At the r2SCAN level, a neutral Cu vacancy (site 1 of 3) in Ti5Cu3Al2 [P3m1] (40-atom cell, from the pure elements) shows a defect formation enthalpy ΔHf of 1.31 eV.
According to HSE06, a neutral Lu-site vacancy (VLu) (site 2 of 3) in LaY2Lu3O9 [Cm, #8] (cell size N_atoms = 30) has an average outward relaxation of the first-neighbor shell around the defect of 0.197 Å and a displacement d_max of the most displaced host atom of 0.314 Å.
According to r2SCAN, TiNb2Mo2Co [I4/mmm, #139] has a calculated density of 8.627 g/cm^3, a nearest-neighbor distance averaged over all atoms of 2.706 Å, a cell length a of 4.471 Å, a cell length c of 18.66 Å, a mean separation ⟨d⟩ between titanium and its 8 closest neighbors of 2.701 Å and a mean separation ⟨d⟩ between niobium and its 8 closest neighbors of 2.735 Å.
At the r2SCAN level, UPO4Cl [Cmcm] shows a V/N of 15.6 A^3/atom.
According to OFR2, a S-on-O substitution (SO) (4-fold site) in PbO2 [Pnma, #62] (12.5% S-doped) (remark: doubtful: the average over energy may be far from the value at the Fermi level itself, and can even change the other way) has a DOS near EF (about ±0.4 eV) of 0.173 states/eV per atom.
At the MVS level, YAu3 [Pmmn, #59] shows a calculated band gap of 0.00 eV.
At the PBEsol level, a Cu-on-Cd substitution (CuCd) (site 1 of 2) in ordered Mg0.625Cd0.375S [P-4, #81] (1 of 6 replaced) shows a calculated widest DOS gap near the Fermi level EF of 1.981 eV and a calculated E_LUMO − E_HOMO of 0.000 eV.
According to PBEsol, TiTaCo2 [P4/mmm, #123] has a frequency of the lowest Γ-point optical mode (negative values denote imaginary frequencies) of 119.1 cm⁻¹.
According to r2SCAN, a Bi-on-Pb substitution (BiPb) in PbTiO3 [P2_1/m, #11] (1 of 6 replaced) has a net spin magnetic moment per cell of 1 μ_B and a highest spin magnetic moment among all atomic sites of 0.159 μ_B.
At the HSE12 level, a N-on-C substitution (NC) (site 4 of 4) in Ta2TiC3 [P-3m1, #164] (1 of 24 replaced) shows a DOS near EF (about ±0.4 eV) of 0.213 states/eV per atom.
According to HSE06+D3(BJ), a (001)-cut slab of Se (t ≈ 11 Å, outermost Se atoms replaced with Te) has a calculated band gap of 0.00 eV.
At the PBEsol level, MnAl3 [Fmmm, #69] shows a K0 of 127 GPa.
At the PBEsol level, TeSe5 [C2] shows a cell length a of 12.65 Å, a unit cell dimension b of 4.069 Å and a cell length c of 7.106 Å.
According to PBEsol, a Mo-on-Cr substitution (MoCr) (next to 8 Al and 6 Cr) in CrAl [Pnma, #62] (1 of 16 replaced) has a net spin magnetic moment per cell of 0.024 μ_B.
According to r2SCAN, a Mo-on-Cr substitution (MoCr) in C11b Cr2Al [I4/mmm, #139] (10% Mo-doped) has a DOS near EF (about ±0.4 eV) of 0.706 states/eV per atom.
According to r2SCAN, the ordered In0.6Al0.4P0.2Sb0.8(11-20) surface [R3m, #160] (4.4 Å thick film) has a conduction band minimum below the vacuum level of 3.61 eV.